Simulation summary

| Compound | Space group | System | Method | Result |
|---|---|---|---|---|
| orthorhombic ruthenium silicide (Ru5Si3) | No. 55 | Fe_Ru center (next to 7 Ru and 6 Si), substituted fraction x = 1/20 | r²SCAN | density of states within about 0.4 eV of the Fermi energy 0.617 states/eV per atom; spin polarisation near the Fermi level -1.90 %; cell spin magnetic moment 3.251 Bohr magnetons; highest spin moment of any atom 2.863 Bohr magnetons |
| rhombohedral intermetallic AgAl6 | No. 166 | Al_i⁰ center, supercell of 28 atoms | HSE | density of states within about 0.4 eV of the Fermi energy 0.286 states/eV per atom |
| CaCu6Sb4 | P3 | neutral Ca-on-Sb antisite (9-fold site), 33-atom cell | EV93 | density of states within about 0.4 eV of the Fermi energy 0.365 states/eV per atom |
| cubic intermetallic ZrFeRhGa | No. 216 | Zr_Ga⁰ center, supercell of 32 atoms | WC | density of states within about 0.4 eV of the Fermi energy 0.472 states/eV per atom |
| Pd3Tl2S2 | R-3m | - | HSE | density of states within about 0.4 eV of the Fermi energy 0.389 states/eV per atom |
| PtAu7 | Fm-3m | neutral Au interstitial, 32-atom cell | HSE | density of states within about 0.4 eV of the Fermi energy 0.214 states/eV per atom |
| trigonal TiHf2C2N | No. 156 | C_N⁰ center, supercell of 24 atoms | r2SCAN+SOC | density of states within about 0.4 eV of the Fermi energy 0.192 states/eV per atom |
| Mg2ZrFeRh4 | P4/mmm | In substituting for Mg (site 2 of 2), 1 in 8 | GGA-PBEsol | density of states within about 0.4 eV of the Fermi energy 0.407 states/eV per atom; spin polarisation near the Fermi level -29.81 %; cell spin magnetic moment 17.2 Bohr magnetons; highest spin moment of any atom 3.277 Bohr magnetons |
| Hf6PtSe2 | P31m | P substituting for Se, 1 in 12 | r²SCAN | density of states within about 0.4 eV of the Fermi energy 0.508 states/eV per atom |
| rhombohedral sodium ruthenium bismuth oxide (NaRuBi2O6) | No. 146 | Se_O center (3-fold site), substituted fraction x = 1/18 | GGA-PBEsol | density of states within about 0.4 eV of the Fermi energy 0.493 states/eV per atom |
| palladium bismuth selenide (Pd5BiSe2) | - | freestanding sheet | BEEF-vdW | density of states within about 0.4 eV of the Fermi energy 0.577 states/eV per atom |
| cubic intermetallic Pt3Al | No. 221 | - | WC+SOC | density of states within about 0.4 eV of the Fermi energy 0.594 states/eV per atom |
| ZrNbV4 | F-43m | Hf substituting for Zr, 1 in 4 | LAK | density of states within about 0.4 eV of the Fermi energy 1.662 states/eV per atom |
| tetragonal cobalt hafnium silicide (Co2HfSi2) | No. 139 | Mn_Co center, substituted fraction x = 1/10 | r²SCAN | density of states within about 0.4 eV of the Fermi energy 0.502 states/eV per atom |
| orthorhombic SnPtS2Te2 | No. 44 | Bi_Te center (next to 2 Pt and 1 Sn), substituted fraction x = 1/8 | HSE | density of states within about 0.4 eV of the Fermi energy 0.162 states/eV per atom |
| cubic intermetallic Hf2CuGa | No. 225 | - | r²SCAN | density of states within about 0.4 eV of the Fermi energy 0.448 states/eV per atom |
| rhombohedral Mo3As2P | No. 155 | - | r²SCAN | density of states within about 0.4 eV of the Fermi energy 0.430 states/eV per atom; enthalpy of mixing ΔH_mix from the P-6m2 end members MoP and MoAs 17.25 meV atom⁻¹ |
| cubic gold bismuth telluride (AuBiTe) | No. 198 | - | r2SCAN+D3(BJ)-ATM+SOC | density of states within about 0.4 eV of the Fermi energy 0.396 states/eV per atom |
| orthorhombic intermetallic V2RhPt | No. 65 | Pt_Rh⁰ center, supercell of 32 atoms | HSE | density of states within about 0.4 eV of the Fermi energy 0.626 states/eV per atom |
| hexagonal scandium copper telluride (Sc6CuTe2) | No. 189 | - | mBEEF | density of states within about 0.4 eV of the Fermi energy 1.004 states/eV per atom |
| tetragonal intermetallic VAu3 | No. 139 | Vac_V⁰ center, supercell of 32 atoms | GGA-PBEsol | density of states within about 0.4 eV of the Fermi energy 0.868 states/eV per atom; spin polarisation near the Fermi level 9.25 %; cell spin magnetic moment 2.948 Bohr magnetons; highest spin moment of any atom 2.219 Bohr magnetons |
| monoclinic yttrium scandium antimonide (Y5ScSb6) | No. 12 | Te_Sb center (site 2 of 2), substituted fraction x = 1/18 | GGA-PBEsol | density of states within about 0.4 eV of the Fermi energy 0.190 states/eV per atom |
| tetragonal intermetallic ZrCoCu2 | No. 139 | - | LDA | density of states within about 0.4 eV of the Fermi energy 0.366 states/eV per atom |
| orthorhombic palladium boride (Pd2B) | No. 58 | - | GGA-PBEsol | density of states within about 0.4 eV of the Fermi energy 0.261 states/eV per atom |
| tetragonal Zr2RhNiCu2In2 | No. 115 | V_Zr⁰ center, supercell of 32 atoms | GGA-PBEsol | density of states within about 0.4 eV of the Fermi energy 0.629 states/eV per atom |
| tetragonal intermetallic MgCu5Ga2 | No. 123 | - | HSE | density of states within about 0.4 eV of the Fermi energy 0.208 states/eV per atom |
| orthorhombic strontium zinc gallium germanide (Sr2Zn4Ga3Ge) | No. 21 | V_Ga⁰ center (4-fold site), supercell of 30 atoms | mBEEF | density of states within about 0.4 eV of the Fermi energy 0.338 states/eV per atom |
| orthorhombic intermetallic CrIr3 | No. 59 | V_Ir⁰ center (site 2 of 2), supercell of 32 atoms | r2SCAN+rVV10 | density of states within about 0.4 eV of the Fermi energy 0.860 states/eV per atom |
| vanadium telluride (V2Te3) | - | Bi_Te center (site 1 of 3) in a sheet, with 16.7% bismuth | r²SCAN | density of states within about 0.4 eV of the Fermi energy 0.501 states/eV per atom |
| hexagonal intermetallic CaRh3Ga2 | No. 191 | H_i⁰ center, supercell of 36 atoms | SCAN+rVV10 | density of states within about 0.4 eV of the Fermi energy 0.520 states/eV per atom |
| CaPd4Al6 | P-6m2 | - | AM05 | density of states within about 0.4 eV of the Fermi energy 0.351 states/eV per atom |
| hexagonal intermetallic Sr5InGa5 | No. 187 | La_Sr center (5-fold site), substituted fraction x = 1/15 | r²SCAN | density of states within about 0.4 eV of the Fermi energy 0.477 states/eV per atom |